Simulation summary

Q: What does r²SCAN+rVV10 give for a free-standing (112) film of 8 cation layers cut from tetragonal (P42/nmc) Hf0.5Zr0.5O2 (indexed on a 3.6 × 3.6 × 5.2 Å cell, Hf and Zr in alternate planes, with 1 NH3 taken up on each face per 37 Å² cell) (remark: not checked against measurements; it may have no barrier to the lower form; sensitive to the arrangement of H; only metastable)?
A: The magnitude of the difference between its faces' vacuum levels is 0.13 eV.

Task: estimate the PBEsol on r²SCAN+rVV10 geometries result for a freestanding (010)-oriented ZrO2 thin film 6 cation layers thick, cut from the ferroelectric orthorhombic Pca2_1 phase (polar axis ∥ c, double-sided HF adsorption at 2 per 27 Å² per face) (remark: not checked against measurements; sensitive to the arrangement of H).
Answer: magnitude of the difference between its faces' vacuum levels 0.00 eV